DFT results

Co impurity in MoSi₂ (I4/mmm) (Δμi ≤ 0 and vacancy E_f ≥ 0 as the only bounds on the rich limits, no limits from other compounds) was studied in r2SCAN (remark: not checked against measurements; may not be converged with the cell's size; this route is in doubt), where its equilibrium interstitial diffusion activation energy Q in the Mo-rich limit, measured from its lowest-energy site equals 4.57 eV and its equilibrium interstitial diffusion activation energy Q in the Si-rich limit, measured from its lowest-energy site equals 5.19 eV.

Within r2SCAN, the C_Si-Sb_Si complex in c-Si (M_tot = 0 μ_B at q = +1, M_tot = 1 μ_B at q = 0) (remark: the pair isn't bound at some charges; such values missed their lab check) is found to have a Franck–Condon shift dFC in charge state +1, from the geometry of charge state 0 of 0.40 eV, a Huang–Rhys factor S for relaxation in charge state +1 from the geometry of charge state 0 of 11, an effective phonon frequency ħΩ for charge state +1 in the +1/0 configuration coordinate diagram of 36 meV and an effective phonon frequency ħΩ for charge state 0 in the +1/0 configuration coordinate diagram of 19 meV.

the aqueous conversion of [Mo(C2H5O7P2)(OH)(H2O)3]⁻ (octahedral, quartet, ligand bound by 2 phosphoryl O, protonated at alcohol O and phosphoryl O) to [Mo(C2H4O7P2)(H2O)3]⁻ (octahedral, quartet, ligand bound by 1 alcohol O and 2 phosphoryl O, protonated at phosphoryl O) (balanced by liquid water; ligand, in any protonation state: 1-hydroxyethane-1,1-diphosphonate) was studied in PBE0-D3(BJ)/SMD//B3LYP-D4 with no outer waters (remark: not checked against measurements), where its standard Gibbs energy change at 25 °C equals 6.9 kJ/mol.

The band of the wag of SiH2 bonded to three Ir (mixed with the in-plane vibration of H bonded to three Ir; one mode per cell) at the reacting site before the step SiH3* → SiH2* + H* (earlier: SiH4 dissociates at its bond to H) on bare Ir(111) (1.0 nm² cell) was studied in r2SCAN+rVV10 (remark: not checked against measurements; one H had left the Si atom beforehand, which the equation doesn't show), where its IR intensity per cell with the field normal to the surface equals 1.8 km/mol.